| compound | system | functional | remark | O 1s XPS binding energy shift (initial-state approximation) referenced to the mean of all O sites in the defect-free film [eV] | initial-state ΔBE(O 1s) vs. the same atom without the defect [eV] |
|---|---|---|---|---|---|
| a-InGaZnO (In:Ga:Zn = 2:1:3) | O atom (bonded to 1 Ga and 3 Zn; 3.76 Å from the defect) at interstitial H (charge -1; as a hydroxyl; nearest metals Zn at 2.4 Å, Ga at 2.4 Å, In at 2.6 Å, In at 2.8 Å and Zn at 3.0 Å) | DFT (r2SCAN) | not checked against measurements; a learned potential made the glass; metals trap two of the electrons, and in HSE06 such forms are almost never as stable as charge +1; without the cell's charged background, about 0.2 eV higher per unit of positive charge; with the core hole its sign may differ | 0.05 | -0.09 |
| amorphous GaZnO_x (Ga/Zn = 2/1) | O atom (neighbours Ga at 1.87 Å (which has 3 O), Ga at 1.88 Å (5 O), Ga at 1.98 Å (5 O); 3.06 Å from the defect) at an O vacancy (charge 0; the missing O was bonded to 3 Ga; nearest metals Ga at 1.4 Å, Ga at 1.6 Å, Ga at 2.0 Å, Zn at 3.4 Å and Ga at 3.5 Å) | DFT (r2SCAN) | not checked against measurements; a learned potential made the glass; with the core hole its sign may differ | -0.40 | -0.41 |
| amorphous InGaO_x (In/Ga = 1/2) | O atom (bonded to 1 In and 2 Ga; to 2 In and 2 Ga without the defect; 3.26 Å from the defect) at interstitial H (charge -1; as a hydroxyl; nearest metals Ga at 2.5 Å, In at 2.6 Å, Ga at 2.8 Å, In at 2.9 Å and Ga at 2.9 Å) | DFT (r2SCAN) | not checked against measurements; a learned potential made the glass; metals trap two of the electrons, and in HSE06 such forms are almost never as stable as charge +1; includes a lasting rearrangement of the glass; without the cell's charged background, about 0.2 eV higher per unit of positive charge; with the core hole its sign may differ | 0.18 | -0.27 |
| amorphous InZnO_x (In/Zn = 1/2) | O atom (bonded to 3 In and 1 Zn; 2.86 Å from the defect) at interstitial H (charge +1; as a hydroxyl; nearest metals Zn at 2.3 Å, Zn at 2.4 Å, Zn at 2.6 Å, Zn at 2.6 Å and Zn at 2.6 Å) | DFT (r2SCAN) | not checked against measurements; a learned potential made the glass; without the cell's charged background, about 0.2 eV higher per unit of positive charge; with the core hole its sign may differ | -0.33 | 0.08 |
| amorphous GaZnO_x (Ga/Zn = 5/1) | O atom (bonded to 2 Ga and 1 Zn; 3.02 Å from the defect) at interstitial H (charge +1; as a hydroxyl; nearest metals Ga at 2.3 Å, Ga at 2.4 Å, Ga at 2.6 Å, Zn at 2.6 Å and Ga at 3.1 Å) | DFT (r2SCAN) | not checked against measurements; a learned potential made the glass; without the cell's charged background, about 0.2 eV higher per unit of positive charge; with the core hole its sign may differ | -0.14 | 0.12 |